At the PET-OMAD-S (machine-learned potential) level, Ca4Zn [No. 139] (cell parameters taken from Sr4Zn) shows a lowest optical phonon at the zone centre (negative if imaginary) of 47.13 cm⁻¹.
At the PET-OMAD-S+D3(BJ) (machine-learned potential) level, BeCd2HgSe4 [No. 25] shows a lowest optical phonon at the zone centre (negative if imaginary) of 19.33 cm⁻¹, a mean lattice thermal conductivity at 300 K of 1.436 W/(m K) and a mean lattice thermal conductivity at 300 K with a single isotope of each element of 1.453 W/(m K).
At the PET-OMat-S (machine-learned potential) level, Ir2PtNi [I-4m2] (+0.75% biaxial strain in the (001) plane) shows a lowest optical phonon at the zone centre (negative if imaginary) of 129.9 cm⁻¹.
At the MACE-MPA-0 (machine-learned potential) level, wurtzite-kesterite Ag2S4SiZn (-1% strain applied along the [001] axis) shows a lowest optical phonon at the zone centre (negative if imaginary) of 28.98 cm⁻¹.